## sinoite (disilicon dinitride oxide), nickel dopant on a silicon site, charge state +1, total spin 5/2, approximate point group C1
r2SCAN on HSE06 geometries results
total spin population on the N atoms: 2.55 electrons
total spin population on the Ni atoms: 1.95 electrons
total spin population on the O atoms: 0.46 electrons
total spin population on the Si atoms: 0.05 electrons

## monoclinic zirconium(IV) oxide, nitrogen dopant on an oxygen site neighboring a nitrogen dopant on an oxygen site, +3 charge state, spin-1/2, at O sites with 3 and 3 Zr neighbors at average distances of 2.09 and 2.09 Å respectively, near-C1 symmetry
PBEsol on HSE06 geometries results
total spin population on the N atoms: 0.71 electrons
total spin population on the O atoms: 0.14 electrons
total spin population on the Zr atoms: 0.14 electrons